First-principles data

r²SCAN predicts that the recoil ejection of InBr from the surface of rearranged amorphous InGaZnO$_{4}$ with OH, then modified by replacing OH with Br (6.9 per nm²) (kick along the outward normal to the group InBr as a whole, which has 3 In-O and 2 In-Br bonds to the surface and whose In lies 1.83 Å below the highest atom, 1.16 nm² cell at 0 K) (remark: a learned potential made the glass) has a mean In–O anchoring bond length, pre-kick of 2.19 Å, a mean In–Br anchoring bond length, pre-kick of 2.92 Å, a d_In–Br (intragroup, before kick) of 2.48 Å, a total Bader charge of the group before recoil of 1.20 e, a q(In) of the kicked atom (Bader partitioning, before recoil) of 1.70 e and an average net atomic charge (Bader) per Br atom bonded to it before the recoil is applied of -0.53 e.